Computed values

Task: estimate the HSE06 on r2SCAN geometries result for an In atom (bonded to 5 O at 2.06 to 2.28 Å) in amorphous In-Ga-Zn oxide (In:Ga:Zn = 2:1:3) (defect-free, quenched sample 4) (remark: such values missed their lab check, which had only other elements; a learned potential made the glass).
Answer: ¹¹⁵In quadrupolar coupling constant C_Q -144 MHz

Task: estimate the RPBE-D3//r2SCAN+rVV10 result for W(NtBu)2(NMe2)2 adsorbed on fluorinated wurtzite ZnO(10-10), with 11.9 F per nm² (coverage 0.50 per nm², intact) (remark: not checked against measurements; the surface is metastable, as it has a lower form; a bond of the surface opens).
Answer: E_slab+ads − E_slab − E_ads,free -1.97 eV

Q: What does r2SCAN+rVV10 give for the band of the skeletal bend at Ge bonded to three Ge and N (one mode per cell) at the reacting site after the step Hf(NEtMe)4 → Hf(NEtMe)3* + NEtMe* on bare Ge(100), with buckled dimers (p(2×2)) (1.3 nm² cell) (remark: the product may have lower forms)?
A: The relative contribution of the named vibration to the band is 26 %.

Q: What does r2SCAN+rVV10 give for the reaction NH3(g) + Cl* → NH2* + HCl(g) (exchange with a surface group; the molecule's H atom bonds to the surface group's Cl atom, and the rest of the molecule stays on the surface) at a surface Al atom on otherwise adsorbate-free AlN(10-10) (a neighbouring N bears H, 1.23 nm² cell) (remark: not checked against measurements; a higher saddle may lie on the way; the barrier may be largely the molecule's release from another site)?
A: The reaction barrier with respect to the adsorbed initial state is 3.04 eV, the relative energy of the TS (separated reactants = 0) is 0.84 eV, the E_a,rev (from adsorbed products) is 0.26 eV and the maximum rise in energy from any state to a later one on the full reaction and desorption profile is 3.61 eV.

Q: What does BEEF-vdW on rev-vdW-DF2 geometries give for an ordered monolayer of the thiol C11H25NS (R-SH → RS* + ½ H2, R = 11-aminoundecyl) on bare Al(111) (3.63 molecules per nm², 1 per cell) (remark: this kind of calculation missed its lab check; such changes were mostly too negative; a thicker slab binds a little more weakly)?
A: The WF shift vs. uncoated substrate is -0.48 eV.

Task: estimate the r2SCAN+rVV10 result for a wurtzite-type Al0.67Sc0.33N(0001) capacitor with Ti-terminated TiN(111) electrodes at zero bias (8 cation planes thick, ordered alloy with zigzag chains of the rarer cation, rock-salt TiN strained to fit the film, abrupt single-domain model, with Hf in place of all the outermost cations at its top interface, at the top electrode) (remark: this method missed its lab check; the electrode is strained by up to 5.6%; includes any change in the interface's bonding).
Answer: change in the interfacial barrier E_C − E_F on ferroelectric switching (P away from minus toward the electrode) -0.12 eV and effective screening length of the electrodes -0.005 angstrom

Task: estimate the HSE06 on r2SCAN geometries result for an O vacancy holding one H (charge 0; as H on metal; the missing O was bonded to 2 Ga and 1 Zn; nearest metals Ga at 1.6 Å, Zn at 2.1 Å, Ga at 2.8 Å, Ga at 3.1 Å and Ga at 3.2 Å) in amorphous Ga-Zn-O with Ga:Zn = 5:1 (remark: not checked against measurements; a learned potential made the glass; this form is never the stable one in HSE06).
Answer: overall ESR hyperfine broadening from In, Ga and H nuclei (standard deviation σ) 163.3 mT, standard deviation σ of the entire In, Ga and H hyperfine pattern in ESR after removing the nucleus with the largest contribution 7.0 mT and effective fraction of the ~170-atom cell over which the spin is delocalised (participation ratio) 0.025

Task: estimate the transition-state theory on PBEsol result for a single Co adatom at a B step (with a triangular microfacet) of Pd(111) (remark: the same calculation in r2SCAN+rVV10 missed its lab check on barriers; the adatom is metastable, as it's lower once it enters or rearranges the surface; the prefactor is assumed, and may be tenfold off; only a scale, as the barrier is under 3 kT).
Answer: step-edge exchange rate per path for adatom descent at 250 °C 2.1e+11 s⁻¹ and step-edge exchange rate per path for adatom descent at 400 °C 3.8e+11 s⁻¹

Q: What does ωB97M-V/SMD//B3LYP-D4 give for the aqueous reaction H3PO4 + Al(OH)2(NHAlCl2(H2O))(H2O) → P(O)(OH)2(OAlCl2(H2O)) + Al(OH)2(NH2)(H2O) (undissociated molecules at 1 mol/L in pure water, no explicit solvent) (remark: checked against only a few measurements)?
A: The G(products) − G(reactants) at 25 °C is -57.4 kJ mol⁻¹ and the reaction electronic energy is -56.1 kJ mol⁻¹.

Q: What does PBEsol ΔSCF on r2SCAN+rVV10 geometries give for a surface Si atom (bonded to 4 Ni and Si, and to O of the adsorbate; level with the adsorbate-free surface's top heavy atom) beside intact adsorbed SiMe3(OH) on bare NiSi(010), in the setting Pnma, whose b is the shortest axis (coverage 0.89 per nm²) (remark: its lab check passed, but had no case like this; the thin slab distorts; the surface is metastable, as it has a lower form)?
A: The Si 2p3/2 core-level binding energy relative to E_F (calibrated against one experimental peak) is 100.21 eV and the ΔE_B(Si 2p3/2) relative to the substrate line is 0.45 eV.

Q: What does rev-vdW-DF2 give for the reaction Ni(dmap)2* + H* → Ni(dmap)* + Hdmap* on Al-terminated Ni2Al3(10-11) (Hdmap: 1-dimethylamino-2-propanol, dmap: 1-dimethylamino-2-propoxide) (remark: this method puts whole depositions too far uphill)?
A: The surface reaction energy ΔE, each adsorbate in its own cell is 0.80 eV.

Task: estimate the r2SCAN+rVV10 result for wurtzite AlN with 12.5% B and 12.5% La on the cation sublattice (stress-free, one quasi-random Al36B6La6N48 cell, lowest unconstrained path found for polarization reversal in 48 formula units).
Answer: transition-state cell volume normalised by the number of cation sites 22.89 Å3, (c/a)_TS 1.563 and theoretical band gap E_g (at the transition state) 2.7 eV